Calculated properties

rev-vdW-DF2 run on iodine transfer from cyclo[C(CH2CH3)(SiI3)CHCHCHCH]* to the Ni/Si-terminated NiSi(010) surface (axes b < a < c), giving cyclo[C(CH2CH3)(SiI2)CHCHCHCH]* + I* (remark: the surface itself rearranges; further bonds break past the saddle) finished: TS Si···I distance (bond cleavage) = 3.17 Å, rigid-slab imaginary frequency at the first-order saddle point, given as a positive number = 14 cm-1, net QTAIM charge on the adsorbate in the transition state = -1.48 e, ΔZPE‡ (forward) = -0.03 eV